{"formula": "amorphous multicomponent oxide with In, Ga and Zn cations in a mole ratio of 2:3:1", "case": "O atom (bonded to 2 In, 1 Ga and 1 Zn; 3.54 Å from the defect) at interstitial H (charge +1; as a hydroxyl; nearest metals Ga at 2.3 Å, Zn at 2.5 Å, In at 2.6 Å, Ga at 3.0 Å and In at 3.2 Å)", "xc": "r²SCAN", "remark": "not checked against measurements; a learned potential made the glass; without the cell's charged background, about 0.2 eV higher per unit of positive charge; with the core hole its sign may differ", "initial-state oxygen 1s core-electron binding energy minus its mean value in the film without defects [eV]": 0.11, "initial-state O 1s core-level binding energy shift relative to the same atom in the defect-free structure [eV]": 0.15}
{"formula": "bare rutile TiO2(110)", "case": "ordered monolayer of the sulfonic acid C10H5F17O3S (R-SO3H → RSO3* + H*, R = 1H,1H,2H,2H-perfluorodecyl, H* on a surface anion), 2.09 molecules per nm², 2 per cell", "xc": "r2SCAN+rVV10 on rev-vdW-DF2 geometries", "remark": "not checked against measurements; sensitive to the slab's thickness", "per-molecule reaction energy ΔEr (from the uncoated surface and gaseous reactant, ΔEr < 0 favorable) [eV]": -3.33}